Q: What does GGA-PBEsol give for Mg2SnTiO6 (P4mm)?
A: The conduction-band effective mass is 0.57 m₀.

Q: What does GGA-PBE give for In3Al4P5As2 (Cm) (under +2.4% shear between [001] and [010])?
A: The conduction-band effective mass is 0.11 m₀.

Task: estimate the GGA-PBEsol result for In2AlGaN4 (P3m1).
Answer: conduction-band effective mass 0.10 m₀

Task: estimate the GGA-PBEsol result for Cs2LiSbI6 (Fm-3m) ((001) biaxial strain, ε = -0.75%).
Answer: conduction-band effective mass 0.33 m₀

Q: What does r²SCAN give for Zn6STe5 (P-4m2)?
A: The conduction-band effective mass is 0.13 m₀.

Q: What does BLYP+D3(BJ) give for ordered GaSe0.75S0.25 (R3m)?
A: The conduction-band effective mass is 0.10 m₀.

Task: estimate the rVV10 result for ReAu2Cl6 (R-3) (remark: not the ground state; doubtful: the gap is so narrow that the bands may be inverted).
Answer: conduction-band effective mass 0.89 m₀

Task: estimate the GGA-PBE result for BaPbZr2O6 (Pmm2) ((100) biaxial strain, ε = +1.5%).
Answer: conduction-band effective mass 0.71 m₀